First-principles data

Crystal  Space group  System  Functional  Remark  Result  experimental value
ordered PbSe<sub>0.5</sub>Te<sub>0.5</sub>  R-3m  -1% (0001) biaxial strain  PBE  -  lattice constant a 4.465 Å; unit cell dimension c 22.32 Å; density 8.026 g/cc; average nearest-neighbour interatomic distance 3.146 Å; min. Se–1NN distance 3.112 Å; largest Se–ligand distance in the first coordination shell 3.112 Å  -
AlBNP  Pmm2  -  PBE+D3(BJ)  -  lattice constant a 2.912 Å; b-axis lattice constant 5.455 Å; unit cell dimension c 6.074 Å; density 2.848 g/cc; average nearest-neighbour interatomic distance 1.670 Å  -
Ta<sub>3</sub>SbO<sub>10</sub>  Pmm2  -  PBEsol  -  lattice constant a 3.853 Å; b-axis lattice constant 3.853 Å; unit cell dimension c 13.03 Å; density 7.080 g/cc; average nearest-neighbour interatomic distance 1.933 Å  -
ordered Sn<sub>0.5</sub>Ge<sub>0.5</sub>O<sub>2</sub>  Pmn2<sub>1</sub>  +1% uniaxial deformation along [100]  PBEsol  -  lattice constant a 3.096 Å; b-axis lattice constant 9.203 Å; unit cell dimension c 4.559 Å; density 6.529 g/cc; average nearest-neighbour interatomic distance 1.941 Å; min. Sn–1NN distance 2.033 Å  -
ScNbN<sub>2</sub>O  Cmmm  +2% uniaxial deformation along [010]  PBE  -  lattice constant a 5.469 Å; b-axis lattice constant 10.85 Å; unit cell dimension c 5.593 Å; density 3.640 g/cc; average nearest-neighbour interatomic distance 1.966 Å; min. Sc–1NN distance 1.884 Å  -
CsLaMoO<sub>5</sub>  P4/nmm  under an applied pressure of 9 GPa  PBEsol  -  lattice constant a 5.717 Å; unit cell dimension c 7.613 Å; density 5.976 g/cc; average nearest-neighbour interatomic distance 2.036 Å; min. Mo–1NN distance 1.741 Å; largest Mo–ligand distance in the first coordination shell 1.874 Å  -
2H-BaMnO3  P63/mmc  -  PBEsol  not the ground state  lattice constant a 5.671 Å; unit cell dimension c 4.853 Å; density 5.904 g/cc; average nearest-neighbour interatomic distance 2.089 Å; min. Ba–1NN distance 2.841 Å; largest Ba–ligand distance in the first coordination shell 3.027 Å  a = 5.699, c = 4.815 Å (hexagonal); BaMnO3 (β, hexagonal, P63/mmc): density = 6.07 g/cm³ (pycnometry)
In2CS  R3m  -  PBEsol  -  lattice constant a 3.795 Å; unit cell dimension c 19.82 Å; density 5.516 g/cc; average nearest-neighbour interatomic distance 2.269 Å  -